Simulation summary

Crystal & Space group & Case & Functional & Remark & Substitution energy E_sub [eV] \\
\hline
hexagonal Mg₁₅Sc & P6̄m2 & Li atom occupying a Mg lattice site (site 3 of 5), site fraction 1/45 & PET-OMat-S (machine-learned potential) & - & 0.1 \\
tetragonal Pt₂Ge & I4/mmm & Sb atom occupying a Ge lattice site, site fraction 1/8 & r2SCAN+SOC & - & 0.6 \\
tetragonal ZnAl₂Se₄ (zinc aluminum selenide) & I4̄2m & Mg atom occupying an Al lattice site, site fraction 1/10 & HSE & doubtful: it includes the strain energy of another functional's geometry & 1.2 \\
monoclinic HfZr₅TiN₇ & Cm & C atom occupying a N lattice site (site 6 of 7), site fraction 1/21 & MACE-MPA-0 (machine-learned potential) & - & 1.3 \\
β1-Cu₃Al & - & Bi atom occupying an Al lattice site, site fraction 1/8 & PET-MAD-S 1.6 (machine-learned potential) & - & 2.4 \\
orthorhombic La₂Au₃GaAl₄ & C222 & Ba atom occupying a La lattice site, site fraction 1/6 & SevenNet-l3i5 (machine-learned potential) & - & 1.0 \\
cubic Sc₂Ni₆B & Fm3̄m & Ga atom occupying a B lattice site, site fraction 1/4 & LDA & doubtful: it includes the strain energy of another functional's geometry & 1.6 \\
wurtzite MgSe & P63mc & Na substituting for Mg, 1 in 18 & GAM & - & 1.5 \\
Zr2Sn3S5Se5 & P3m1 & Br substituting for S (site 3 of 5), 1 in 15 & r2SCAN+D3(BJ) & - & 0.1 \\
orthorhombic Sr₂MgAu₄In₃ & C222 & Li atom occupying an Au lattice site (site 1 of 3), site fraction 1/12 & SevenNet-l3i5 (machine-learned potential) & - & 0.0 \\
trigonal In₂Ga₄P₅As & P3m1 & Pb atom occupying a Ga lattice site (site 2 of 4), site fraction 1/16 & r2SCAN+rVV10 & - & 2.0 \\
monoclinic ordered HfS₀.₂₅Se₀.₇₅Te & Pm & Ta atom occupying a Hf lattice site (site 3 of 4), site fraction 1/8 & r²SCAN & doubtful: it includes the strain energy of another functional's geometry & 2.3 \\
triclinic Ge₂Si & P1 & Bi atom occupying a Ge lattice site (site 2 of 8), site fraction 1/16 & PET-OMAD-S (machine-learned potential) & - & 1.3 \\
kusachiite (copper bismuth oxide) & - & Ni atom occupying a Bi lattice site, site fraction 1/8 & GGA-PBEsol & not the ground state & 2.2 \\
Mg5Zn3 & C2/m & Sn substituting for Zn (next to 8 Mg and 4 Zn), 1 in 12 & HSE & doubtful & 0.1 \\
trigonal ZnS (zinc sulfide) & P3m1 & C atom occupying a S lattice site (site 8 of 8), site fraction 1/24 & r²SCAN & - & 6.3 \\
HfVS₂Se₂ & - & Bi atom occupying a vanadium lattice site in a sheet, site fraction 1/6 & GGA-PBEsol & - & 2.2 \\
triclinic In₃N₂P & P1 & O atom occupying a N lattice site (site 3 of 4), site fraction 1/8 & GGA-PBEsol & - & -2.4 \\
triclinic Ge₆STe₅ & P1 & As atom occupying a Te lattice site (site 4 of 5), site fraction 1/10 & PET-MAD-S 1.6 (machine-learned potential) & doubtful & 0.4 \\
paramelaconite (Cu₄O₃) & - & Zn atom occupying a Cu lattice site (4-fold site), site fraction 1/16 & r²SCAN & - & -1.2 \\
orthorhombic TaPd₂ & Immm & Mg atom occupying a Pd lattice site, site fraction 1/18 & r2SCAN-L & doubtful: it includes the strain energy of another functional's geometry & 0.8 \\
triclinic FrSnTe₃ & P1̄ & Bi atom occupying a Sn lattice site, site fraction 1/6 & GGA-PBEsol & - & 0.6 \\
cubic SiC₂N₄ & Pn3̄m & Co atom occupying a C lattice site, site fraction 1/16 & GGA-PBEsol & - & 4.6 \\
A15 trimolybdenum silicide & - & W atom occupying a Mo lattice site, site fraction 1/24 & PET-MAD-S 1.6 (machine-learned potential) & - & 0.4 \\